First-principles data

YGe₂ (space group #65) | r²SCAN | electrical resistivity along the a axis at 300 K 55 uOhm cm | resistivity ρ_b at T = 300 K 87 uOhm cm | c-axis resistivity at 300 K 43 uOhm cm [measured: YGe2 (phase not stated): resistivity 98 μΩ cm (298 K)]
KNaLaNbO5 (space group P4/nmm) | r²SCAN | specific heat capacity at constant volume c_V (T = 298 K) 0.489 J/g·K
CdGa4Sb4S (space group R3m) | r²SCAN+rVV10 | Cd-projected mean phonon frequency 91 cm^-1 | Ga-projected mean phonon frequency 169 cm^-1 | Sb-projected mean phonon frequency 131 cm^-1 | S-projected mean phonon frequency 232 cm^-1
antifluorite lithium telluride, negative charge carriers (e⁻) | HSE06 + SOC | Seebeck coefficient at 600 K and a carrier concentration of 1e+18 cm⁻³ -547 μV K⁻¹ | Seebeck coefficient at 600 K and a carrier concentration of 1e+19 cm⁻³ -350 μV K⁻¹ | Seebeck coefficient at 600 K and a carrier concentration of 1e+20 cm⁻³ -166 μV K⁻¹ | Seebeck coefficient at 600 K and a carrier concentration of 1e+21 cm⁻³ -47 μV K⁻¹
Sb2Te3 (space group P-3m1), electrons | HSE06 + SOC | Seebeck coefficient at 600 K and a carrier concentration of 1e+18 cm⁻³ -124 μV K⁻¹ | Seebeck coefficient at 600 K and a carrier concentration of 1e+19 cm⁻³ -240 μV K⁻¹ | Seebeck coefficient at 600 K and a carrier concentration of 1e+20 cm⁻³ -108 μV K⁻¹
Zn₂Si₂As₃P (space group #5) | r²SCAN | Zn-projected mean phonon frequency 153 cm^-1 | Si-projected mean phonon frequency 346 cm^-1 | As-projected mean phonon frequency 186 cm^-1 | P-projected mean phonon frequency 310 cm^-1
Ca2MgP2 (space group Cmc21) | r²SCAN | Ca RMS displacement per axis at 0 K 0.054 Å | Mg RMS displacement per axis at 0 K 0.056 Å | P RMS displacement per axis at 0 K 0.052 Å
InScAg₂S₄ (space group #82), at 300 kelvin | r²SCAN | third-order force as a percentage of the second-order force for classical thermal displacements 24 | percentage of the inverse lifetime of heat-carrying phonons due to four-phonon collisions 37 | wave-like tunneling share of κ_L in percent 19
Ni₅Sc₉Ge₈ (space group #71) | r²SCAN | F_vib including zero-point energy at 50 K 34 meV atom⁻¹ | F_vib including zero-point energy at 100 K 31 meV atom⁻¹ | F_vib including zero-point energy at 200 K 15 meV atom⁻¹ | F_vib including zero-point energy at 298 K -12 meV atom⁻¹ | F_vib including zero-point energy at 600 K -137 meV atom⁻¹ | F_vib including zero-point energy at 1000 K -362 meV atom⁻¹
ZnMnTiP₃O₁₂ (space group #9), at 300 kelvin | r²SCAN+U | third-order force as a percentage of the second-order force for classical thermal displacements 13 | percentage of the inverse lifetime of heat-carrying phonons due to four-phonon collisions 23 | wave-like tunneling share of κ_L in percent 70
Be₂MgP₂ (space group #164), hole-type charge carriers | HSE06 + SOC | Seebeck coefficient at 600 K and a carrier concentration of 1e+18 cm⁻³ 592 μV K⁻¹ | Seebeck coefficient at 600 K and a carrier concentration of 1e+19 cm⁻³ 395 μV K⁻¹ | Seebeck coefficient at 600 K and a carrier concentration of 1e+20 cm⁻³ 208 μV K⁻¹ | Seebeck coefficient at 600 K and a carrier concentration of 1e+21 cm⁻³ 74 μV K⁻¹
Hg2WO4 (space group C2/c) | r²SCAN+rVV10 | formation energy -1.51 eV atom⁻¹ [measured: Hg2WO4 (phase not stated): formation enthalpy -958 kJ/mol, or -1.42 eV/atom (298 K)]
boron subphosphide (space group #166) | r²SCAN | electron Fröhlich coupling constant 0.046 | polaron binding energy E_pol (electron) 2.9 meV | electron polaron mass 0.37 mₑ | mean longitudinal optical phonon energy 62 meV
Ti₅S₄ (space group #87) | r²SCAN | relative increase in electrical resistivity with temperature at 300 K 0.39 % per K | volume resistivity at 77 K 13 uOhm cm | electrical resistivity ρ at 300 K of a 8 nm wire oriented along the most favourable of the three axes 150 uOhm cm | electronic mean free path λ at T = 300 K weighted by contribution to the current 1.8 nm | transport relaxation time τ_tr (Drude model, 300 K) 6.8 fs | electron thermal conductivity k_e at 300 K (WF law) 5.7 W/(m K)
TaCoTe₂ (space group #156), at 300 kelvin | r²SCAN+rVV10 | κ_L 14 W/(m K) | κ_L (isotopically pure) 15 W/(m K) | κ_lat (grain size 100 nm) 7.3 W/(m K) | lattice thermal diffusivity 8.7 mm²/s | volumetric heat capacity at constant volume 1.65 MJ/(m³ K) | heat-capacity-weighted anharmonic phonon linewidth as a percentage of frequency 0.73
Mg2MnN2 (space group C2/m) | r²SCAN | average second-order on-site IFC of Mg atoms 151 N/m | average second-order on-site IFC of Mn atoms 216 N/m | average second-order on-site IFC of N atoms 221 N/m
ZrCuSiAs-type ZnLaAsO | r²SCAN | V/N 19.0 Å³ per atom
platinum disulfide (space group #186) | r²SCAN+rVV10 and r²SCAN | maximum longitudinal piezoelectric stress coefficient 0.20 C/m2 | maximum longitudinal piezoelectric strain coefficient 5.9 pC/N | highest shear-mode piezoelectric charge coefficient 10.4 pC/N | absolute hydrostatic piezoelectric constant d_h 5.2 pC/N | maximum longitudinal g coefficient 83.9 mV m/N | largest squared thickness coupling factor 1.4 %
2H-tungsten disulfide (space group #194), hole-type charge carriers | r²SCAN + SOC (remark: The undoped crystal's own electrons and holes change the coefficient by 10 μV/K or more up to 10¹⁸ per cm³ at 900 K, and the second set's often at heavier doping and lower temperature too. Those values hang on the gap, and on giving electrons and holes the same relaxation time. r2SCAN usually makes a gap too narrow. HSE06 gives these bands a gap of 1.60 eV) | Seebeck coefficient at 900 K and a carrier concentration of 1e+18 cm⁻³ 571 μV K⁻¹ | Seebeck coefficient at 900 K and a carrier concentration of 1e+19 cm⁻³ 395 μV K⁻¹ | Seebeck coefficient at 900 K and a carrier concentration of 1e+20 cm⁻³ 208 μV K⁻¹ | Seebeck coefficient at 900 K and a carrier concentration of 1e+21 cm⁻³ 84 μV K⁻¹
Al₄HfC₄ (space group #164) | r²SCAN + SOC (remark: The undoped crystal's own electrons and holes change the coefficient by 10 μV/K or more up to 10²¹ per cm³ at 300 K, up to 10²¹ at 600 K and up to 10²¹ at 900 K, and the second set's often at heavier doping and lower temperature too. Those values, of which some even have their sign reversed, hang on the overlap, and on giving electrons and holes the same relaxation time. r2SCAN can close a real gap. HSE06 gives these bands no gap) | n_i at 300 K 7.5e+20 per cm³ | n_i at 600 K 7.9e+20 per cm³ | n_i at 900 K 8.4e+20 per cm³
indium iodate (space group #148) | r²SCAN+rVV10 | F_vib including zero-point energy at 50 K 64 meV atom⁻¹ | F_vib including zero-point energy at 100 K 62 meV atom⁻¹ | F_vib including zero-point energy at 200 K 49 meV atom⁻¹ | F_vib including zero-point energy at 298 K 29 meV atom⁻¹ | F_vib including zero-point energy at 600 K -69 meV atom⁻¹ | F_vib including zero-point energy at 1000 K -255 meV atom⁻¹
PdMg₂F₈ (space group #12), at 600 kelvin | r²SCAN | κ_L 3.0 W/(m K) | κ_L (isotopically pure) 3.0 W/(m K) | κ_lat (grain size 100 nm) 2.5 W/(m K) | lattice thermal diffusivity 0.89 mm²/s | volumetric heat capacity at constant volume 3.37 MJ/(m³ K) | heat-capacity-weighted anharmonic phonon linewidth as a percentage of frequency 6.1
lithium cadmium borate (space group #174) | r²SCAN (remark: signs depend on the cell's orientation) | SHG coefficient d11 2.88 pm/V | SHG coefficient d22 -1.52 pm/V
ErAgPb (space group P-62m), electrons | HSE06 | Seebeck coefficient at 900 K and a carrier concentration of 1e+18 cm⁻³ -4 μV K⁻¹ | Seebeck coefficient at 900 K and a carrier concentration of 1e+19 cm⁻³ -5 μV K⁻¹ | Seebeck coefficient at 900 K and a carrier concentration of 1e+20 cm⁻³ -9 μV K⁻¹ | Seebeck coefficient at 900 K and a carrier concentration of 1e+21 cm⁻³ -22 μV K⁻¹